Computed values

DFT-PBE gives LiVO2 (space group R-3m) (-3% uniaxial strain along [0001]) a density of states within about 0.2 eV of the Fermi level of 0.557 states/eV per atom, a mean Fermi velocity of 2.659 10⁵ m/s, an energy relative to the unstrained cell of 6.007 meV/atom and a uniaxial stress, positive in tension of -7.254 GPa. rSCAN gives BaSrRu2O6 (space group Amm2) a density of states within about 0.2 eV of the Fermi level of 0.545 states/eV per atom. DFT-PBEsol gives NbW2 (space group I4/mmm) a density of states within about 0.2 eV of the Fermi level of 0.414 states/eV per atom. GFN1-xTB (tight binding) gives a sheet of NbWS2Se2 a density of states within about 0.2 eV of the Fermi level of 0.745 states/eV per atom. DFT (r2SCAN) gives Na2CoNiO4 (space group P-3m1, No. 164) a density of states within about 0.2 eV of the Fermi level of 0.786 states/eV per atom, a spin polarisation near the Fermi level of 16.99 % and a largest spin moment on one atom of 2.641 μB. PBE+D3(BJ) gives ordered Sn0.25Ge0.625Si0.125 (space group P3m1, No. 156) a density of states within about 0.2 eV of the Fermi level of 0.105 states/eV per atom. DFT-PBE gives hcp In a density of states within about 0.2 eV of the Fermi level of 0.463 states/eV per atom, a mean Fermi velocity of 13.41 10⁵ m/s, a shear modulus (Hill average) of 3.54 GPa, a Young's modulus (Hill average) of 10.27 GPa, an elastic constant C11 of 42.00 GPa and an elastic constant C12 of 34.26 GPa. Experimentally, In (A6, I4/mmm) has a shear modulus of 3.68 GPa. Experimentally, In (face-centred tetragonal, I4/mmm) has a Young's modulus of 11 GPa. DFT-PBEsol gives ordered SnSe0.5Te0.5 (space group P-6m2, No. 187) a density of states within about 0.2 eV of the Fermi level of 0.196 states/eV per atom and a mean Fermi velocity of 6.497 10⁵ m/s.